formula	symmetry	system	theory	remark	result
monoclinic zirconium oxide	P2_1/c	C–Al defect pair (C_{O}–Al_{Zr}), charge +2, spin 1/2, on the O site with 3 Zr at a mean 2.09 Å, about C1 symmetry, nucleus: Zr with 7 O at 2.08 to 2.30 Å, 3.21 Å from the atom with the most spin	DD-PBE0 on HSE06 geometries	-	⁹¹Zr quadrupole coupling constant C_Q -31.1 MHz; ∫(ρ↑ − ρ↓) dV over the atom's Voronoi cell 0.015 electrons
HfZrO4	Pc	Sc on Hf's site next to interstitial H, polar orthorhombic phase, Hf and Zr in alternate (001) planes, charge -1, spin 1/2, about C1 symmetry, nucleus: Zr with 7 O at 2.05 to 2.25 Å, 3.54 Å from the atom with the most spin	PBEsol on HSE06 geometries	not checked against measurements; this charge is never the stable one	⁹¹Zr quadrupole coupling constant C_Q -21.5 MHz